First-principles data

1L-PdS2 in contact with CoSi2(110) / r2SCAN+rVV10 (remark: the sheet didn't stay whole) / unrelaxed separation energy per unit area 1.408 J/m2 / equilibrium interlayer distance d_eq 2.18 angstrom / WF of the contact 5.009 eV / vacuum-level shift ΔE_vac upon sheet adsorption 0.241 eV
Cd0.5Mg0.5Se0.75Te0.25/ZnTe, (001) orientation, at the in-plane lattice constant of Hg0.5Mg0.5Se / HSE06 with spin–orbit coupling / conduction band offset (second layer relative to the first layer) 0.826 eV / valence band offset (first layer relative to the second layer) -0.808 eV / calculated bandgap of the first layer 1.979 eV / calculated bandgap of the second layer 1.997 eV
P-4m2 InGaAs2(112) [zincblende (110)] on P-4m2 AlInAs2(100) [zincblende (110)], fit 3 / r2SCAN+rVV10 with dielectric-dependent hybrid r2SCAN band edges (remark: not checked against measurements) / valence band offset (film relative to the substrate) 0.31 eV / conduction band offset (film relative to the substrate) -0.69 eV
crystalline Zr3MoN4 on top of a-HfSiO4, with 7 interfacial O atoms per nm² / r2SCAN (remark: a learned potential made the glass; this method failed its lab check) / eWF 4.785 eV
1L-WSe2 in contact with VN(100) / r2SCAN+rVV10 / unrelaxed separation energy per unit area 0.573 J/m2 / equilibrium interlayer distance d_eq 3.001 angstrom / WF of the contact 3.790 eV / vacuum-level shift ΔE_vac upon sheet adsorption 0.151 eV
In(101)/SrO(001) / r2SCAN+rVV10 / interlayer distance at the interface 2.90 angstrom
WC-type MoP(10-10) deposited on cubic GaN(100) / r2SCAN+rVV10 / closest atomic contact across the interface 1.62 angstrom / interfacial dipole shift -1.45 eV
Os(0001)/RhSi(001) / r2SCAN+rVV10 / work of separation 4.16 J/m2 / interfacial work of adhesion (bounded above by 2γ of the metal) 4.16 J/m2 / Young's contact angle 82 ° / interlayer distance at the interface 1.94 angstrom
tetragonal FePt(101) deposited on rhombohedral RbPrSe2(10-14) / r2SCAN+rVV10 (remark: this method failed a lab check: work of separation) / work of separation 1.32 J/m2
CoAl(110)/ZrO2-terminated BaZrO3(001) / r2SCAN+rVV10 / interlayer distance at the interface 2.14 angstrom
Sb-doped Ag at 600 K / r2SCAN / Gibbs free energy of grain boundary segregation -0.197 eV / E_seg at the most stable site -0.431 eV / solute relaxation volume 8.054 Å^3
orthorhombic Sr3P4(010) deposited on tetragonal Ba4Sb2O(001) / r2SCAN+rVV10 / work of separation 0.58 J/m2 / closest atomic contact across the interface 3.12 angstrom / interfacial dipole shift 0.11 eV